DFT results

bare Ru(0001), reaction Ta(NMe2)5 → C10H29N5Ta* + H* (by C-H scission; Ta(NMe2)5 = pentakis(dimethylamido)tantalum) at a full inhibitor layer of bis(dimethylamino)dimethylsilane (bound by SiMe2(NMe2)2 → SiC6H17N2* + ½ H2; 1.9 per nm²), less one molecule per cell,, 1.57 nm² cell, gas at 10 Pa by transition-state theory on optB88-vdW//r²SCAN+rVV10 (remark: not checked against measurements; assumes that the H is carried off; with estimated vibrations) → log10 of the net turnover frequency in s⁻¹ at 150 °C, neglecting competing reactions 4.0, log10 of the net turnover frequency in s⁻¹ at 250 °C, neglecting competing reactions 2.7, log10 of the net turnover frequency in s⁻¹ at 350 °C, neglecting competing reactions 1.3
bare W(110), reaction MoCl5 → MoCl4* + Cl* at a full inhibitor layer of HCOOH (bound by HCOOH → CHO2* + ½ H2; 7.4 per nm²), 1.48 nm² cell, gas at 10 Pa by transition-state theory on r²SCAN+rVV10 (remark: not checked against measurements; from a constrained structure, not a true saddle; the inhibitors move aside, over an unknown barrier; the product can fall back, so it assumes a further step that takes 1 s; the top may be a constrained point on the way into the layer; with estimated vibrations) → log10 of the net turnover frequency in s⁻¹ at 250 °C, neglecting competing reactions -4.9, log10 of the net turnover frequency in s⁻¹ at 400 °C, neglecting competing reactions -4.0, log10 of the net turnover frequency in s⁻¹ at 550 °C, neglecting competing reactions -5.4
NH2-terminated α-cristobalite SiO2(101) (4.9 NH2/nm²), reaction N-H* + SiMe3(NMe2) → N-SiMe3* + HNMe2 (SiMe3(NMe2) = (dimethylamino)trimethylsilane), 1.63 nm² periodic slab, gas held at 10 Pa by transition-state theory on HSE06-D3(BJ)//r²SCAN+rVV10 (remark: r2SCAN+rVV10 missed its lab check on sticking probabilities; the slab has a lower form; the surface is metastable, as it has a lower form) → log10 of the net turnover frequency in s⁻¹ at 150 °C, neglecting competing reactions -10.9, log10 of the net turnover frequency in s⁻¹ at 250 °C, neglecting competing reactions -9.3, log10 of the net turnover frequency in s⁻¹ at 350 °C, neglecting competing reactions -8.2, log10 of the net turnover frequency in s⁻¹ at 450 °C, neglecting competing reactions -7.4
amorphous HfO2 with 6.7 OH per nm², reaction O-H* + HfCl4 → O-HfCl3* + HCl at a full inhibitor layer of trimethoxy(phenyl)silane (bound by SiPh(OMe)3 + H* → SiC8H11O2* + CH4O; 2.5 per nm²), less one molecule per cell,, 1.19 nm² cell, gas at 10 Pa by transition-state theory on rev-vdW-DF2//r²SCAN+rVV10 (remark: not checked against measurements; one patch of a glass that a learned potential made; the reference layer relaxed to a lower form; with estimated vibrations) → log10 of the net turnover frequency in s⁻¹ at 150 °C, neglecting competing reactions -6.1, log10 of the net turnover frequency in s⁻¹ at 250 °C, neglecting competing reactions -2.5, log10 of the net turnover frequency in s⁻¹ at 350 °C, neglecting competing reactions 0.0
amorphous Si2N2O surface terminated with 1.7 NH2, 3.4 OH and 3.4 NH groups per nm², reaction O-H* + Ru(EtCp)2 → O-Ru(EtCp)* + EtCpH (Ru(EtCp)2 = bis(ethylcyclopentadienyl)ruthenium), 1.18 nm² periodic slab, gas held at 10 Pa by transition-state theory on HSE06-D3(BJ)//r²SCAN+rVV10 (remark: r2SCAN+rVV10 missed its lab check on sticking probabilities; its edge-sharing tetrahedra may be unusually reactive; one patch of a glass that a learned potential made; the slab has a lower form) → log10 of the net turnover frequency in s⁻¹ at 150 °C, neglecting competing reactions -20.4, log10 of the net turnover frequency in s⁻¹ at 250 °C, neglecting competing reactions -15.6, log10 of the net turnover frequency in s⁻¹ at 350 °C, neglecting competing reactions -12.5, log10 of the net turnover frequency in s⁻¹ at 450 °C, neglecting competing reactions -10.7
bare Mo(110), reaction MoCl5 → MoCl4* + Cl* at a full inhibitor layer of HCOOH (bound by HCOOH → CHO2* + ½ H2; 7.2 per nm²), 1.54 nm² cell, gas at 10 Pa by transition-state theory on r²SCAN+rVV10 (remark: not checked against measurements; each molecule is taken to wait as the bound ion; the adsorbed precursor is ionized, so this holds only at about one per cell; the inhibitors move aside, over an unknown barrier; the product can fall back, so it assumes a further step that takes 1 s; with estimated vibrations) → log10 of the net turnover frequency in s⁻¹ at 250 °C, neglecting competing reactions -19.2, log10 of the net turnover frequency in s⁻¹ at 400 °C, neglecting competing reactions -15.7, log10 of the net turnover frequency in s⁻¹ at 550 °C, neglecting competing reactions -15.3
non-crystalline Si3N4 with 4.3 surface NH2 and 4.3 surface NH per square nanometer, reaction N-H* + Mo(NtBu)2(NMe2)2 → N-Mo(NtBu)2(NMe2)* + HNMe2 (Mo(NtBu)2(NMe2)2 = bis(tert-butylimido)bis(dimethylamido)molybdenum) at a full inhibitor layer of acetic acid (bound by AcOH + NH2* → C2H3O2* + NH3; 4.3 per nm²), 1.16 nm² periodic slab, gas held at 10 Pa by transition-state theory on rev-vdW-DF2//r²SCAN+rVV10 (remark: not checked against measurements; an unconfirmed saddle; crowded by its periodic images; its edge-sharing tetrahedra may be unusually reactive; one patch of a glass that a learned potential made; the slab has a lower form; with estimated vibrations) → log10 of the net turnover frequency in s⁻¹ at 150 °C, neglecting competing reactions -23.7, log10 of the net turnover frequency in s⁻¹ at 250 °C, neglecting competing reactions -20.2, log10 of the net turnover frequency in s⁻¹ at 350 °C, neglecting competing reactions -17.8
hydroxylated monoclinic ZrO2(-111), with 4.5 bridging OH per nm², reaction OH* + AcOH → OAc* + H2O (AcOH = acetic acid), 1.33 nm² cell, gas at 10 Pa by transition-state theory on HSE06-D3(BJ)//r²SCAN+rVV10 (remark: r2SCAN+rVV10 missed its lab check on sticking probabilities; an upper limit; includes a rearrangement of the surface; no saddle was found; the product isn't quite the equation's) → log10 of the net turnover frequency in s⁻¹ at 150 °C, neglecting competing reactions 4.5, log10 of the net turnover frequency in s⁻¹ at 250 °C, neglecting competing reactions 4.5, log10 of the net turnover frequency in s⁻¹ at 350 °C, neglecting competing reactions 4.4, log10 of the net turnover frequency in s⁻¹ at 450 °C, neglecting competing reactions 4.4